First-principles data

- copper oxide (Cu$_{2}$O) (space group Pn$\bar{3}$m, #224), As incorporated on the Cu sublattice (As$_{\mathrm{Cu}}$), substituted fraction x = 1/16: PBEsol+SOC (remark: doubtful: the moment doesn't fit the electron count, so bands are partly filled on this k-mesh) theoretical gap between the highest occupied and lowest unoccupied levels 0.000 eV
- cesium tin antimonide (CsSnSb) (space group P3m1, #156), Te incorporated on the Sb sublattice (Te$_{\mathrm{Sb}}$), substituted fraction x = 1/9: HSE theoretical gap between the highest occupied and lowest unoccupied levels 0.000 eV
- BCuS$_{2}$ (space group I$\bar{4}$2d, #122), Sb incorporated on the Cu sublattice (Sb$_{\mathrm{Cu}}$), substituted fraction x = 1/8: HSE theoretical gap between the highest occupied and lowest unoccupied levels 0.819 eV
- lithium lanthanum iron oxide (LiLa$_{2}$FeO$_{6}$) (space group R$\bar{3}$, #148), Au incorporated on the Li sublattice (Au$_{\mathrm{Li}}$), substituted fraction x = 1/4: HSE (remark: not the ground state) theoretical gap between the highest occupied and lowest unoccupied levels 1.781 eV, cell spin magnetic moment 14 μB, largest local magnetic moment (spin contribution) 3.358 μB